Computed values

rhombohedral antimony selenide (R-3m); r2SCAN+rVV10 (remark: doubtful: it includes the strain energy of another functional's geometry); E_f: -0.27 eV/atom; vs experimental value: Sb2Se3 (phase not stated): formation enthalpy -133 kJ/mol (298.15 K, derived from enthalpy of mixing at 935 K, liquid mixing calorimetry)
ZrGe3O8 (Immm); LAK (remark: doubtful: it includes the strain energy of another functional's geometry); E_f: -2.26 eV/atom
MgAl2 (P-3m1); PET-OMat-S (machine-learned potential); cell volume per atom: 18.2 A^3/atom
Co2NiSi6 (P-3m1), -2.4% biaxial strain in the (0001) plane; SevenNet-0 (machine-learned potential); cell volume per atom: 12.8 A^3/atom
SnSSe, 2D form; PBE; E_f: -0.36 eV/atom
CdZn2O3 (Cm), +3% uniaxial strain along [100]; HSE06@PBE; calculated bandgap energy: 1.73 eV
cubic CsSnBr3 (Pm-3m); LDA; cell volume per atom: 36.7 A^3/atom
AuCu2Pt (F-43m); EAM (force field); cell volume per atom: 13.6 A^3/atom
WCo2 (P-3m1), on the lattice of FeCo2; PBEsol; mean nearest-neighbour distance: 2.395 Å; average distance from the W site to its 12 nearest neighbors: 2.498 Å
SnZrO3 (R3m); HSE06; calculated bandgap energy: 3.69 eV
Al2BP3 (P3m1); LDA; hole effective mass m_h* harmonically averaged over directions: 0.399 m_0
CsTlVF6 (Imma); PBE+U; E_f: -2.86 eV/atom